Calculated properties

With r2SCAN+rVV10, we obtain for the tetragonal TiAlN2(001) [rock salt (100)]/rhombohedral GeTe(11-20) interface a d_min (film–substrate) of 2.65 Å and an interface dipole of -2.60 eV. With r2SCAN+rVV10, we obtain for the pyrochlore-type La2Zr2O7(110)/cubic CdSe(110) interface a W_sep of 0.463 J/m^2, a d_min (film–substrate) of 2.17 Å and an interface dipole of -0.999 eV. With r2SCAN+rVV10, we obtain for I4/mmm Y2BiO2(101) on Pmc21 AlGaN2(100) [wurtzite (11-20)] a d_min (film–substrate) of 1.76 Å and an interface dipole of -1.18 eV. Calculations on monolayer MoSe2 on 1T-TaS2 with r2SCAN+rVV10 with HSE06 band edges (remark: this method failed a lab check: a barrier's change between two contacts, against spectra) yield an electron Schottky barrier of 1.23 eV and a hole Schottky barrier of 0.573 eV. With HSE06+SOC, we obtain for a GaAs/In0.375Al0.25Ga0.375As heterostructure on GaAs(001) a conduction-band offset (second layer minus the first layer) of -0.0866 eV, a valence-band offset (first layer minus the second layer) of -0.0152 eV, a calculated energy gap of the first layer of 1.30 eV and a calculated energy gap of the second layer of 1.20 eV. Calculations on Nb(110) on ZrO2(111) (baddeleyite structure) with r2SCAN+rVV10 with HSE06 band edges yield an electron Schottky barrier of 1.11 eV. With r2SCAN+rVV10, we obtain for the B2 HoHg(111)/trigonal Se(10-10) interface (remark: this method failed a lab check: work of separation) a W_sep of 4.05 J/m^2. With r2SCAN+rVV10, we obtain for P63/mmc C(0001) on I41/amd ThCl4(100) (remark: this method failed a lab check: work of separation) a W_sep of 0.133 J/m^2. In experiments on the interface of Si with SiC, the valence band offset is 1.75 eV (Si's edge is the higher, not a direct junction; aligned via common SiO2 conduction band edge; (100)Si; same for all SiC polytypes and faces, internal photoemission). Calculations on SiC(110) [F-43m]/cubic Si(110) with r2SCAN+rVV10 with HSE06 band edges yield a valence-band offset (film minus the substrate) of -1.44 eV and a conduction-band offset (film minus the substrate) of -0.329 eV. With r2SCAN+rVV10, we obtain for the orthorhombic MgTe2O5(110)/CrVO4-type InVO4(010) interface a W_sep of 1.39 J/m^2, a d_min (film–substrate) of 2.08 Å and an interface dipole of -2.72 eV. With r2SCAN+rVV10 with HSE06 band edges, we obtain for ZrSeS on PtSTe (remark: unreliable, as it has next to no gap; this method failed a lab check: barrier for holes) a valence-band offset (bottom layer minus the top layer) of 1.06 eV. With r2SCAN+rVV10 with HSE06 band edges, we obtain for cubic BaO(100)/orthorhombic CaTiO3(010) a valence-band offset (film minus the substrate) of 0.544 eV and a conduction-band offset (film minus the substrate) of -0.156 eV.